DFT results

At the rMS-RPBEl level, cubic IrRu3 in Pm-3m shows a mean atomic volume of 13.6 Å^3/atom. According to r2SCAN+D3(BJ), GeClF3 in Cmc21 (at 3 GPa) has a mean atomic volume of 15.5 Å^3/atom. At the PBEsol level, rhombohedral TiBiO3 in R-3c shows a mean atomic volume of 11.9 Å^3/atom. According to r2SCAN+D3(BJ)-ATM, triclinic C4H6Cl10Ge4 in P-1 (uniaxial strain ∥ [010]: -1%) has a mean atomic volume of 19.5 Å^3/atom. At the HISS+SOC level, rhombohedral Cu6Pb in R-3m (remark: doubtful: it relaxed to a cell whose proportions differ from the given one's by over 8%) shows a mean atomic volume of 13.9 Å^3/atom. According to PET-MAD-S 1.6 (machine-learned potential), orthorhombic SrMgZnSb2 in Cmc21 has a mean atomic volume of 27.2 Å^3/atom. At the r2SCAN level, rhombohedral IrCu5 in R32 (-0.75% biaxial strain parallel to (10-10)) shows a mean atomic volume of 12.0 Å^3/atom. At the PET-OMat-S (machine-learned potential) level, Y4HfRh5 in P4/mmm shows a mean atomic volume of 19.6 Å^3/atom.